a shorted capacitor of polar (Pca21) Hf0.5Zr0.5O2 (001) between W(110) electrodes, 8 cation planes thick, ordered alloy, bcc W strained to fit the film, abrupt single-domain model, polarization counted from cubic fluorite, with Ru in place of the metal of the electrode's first plane at its top interface, polarized toward the top interface / LDA on r²SCAN+rVV10 geometries (remark: not checked against measurements; an electrode reconstructed) / n-type barrier-height shift at the top interface compared with the unmodified one: 0.43 eV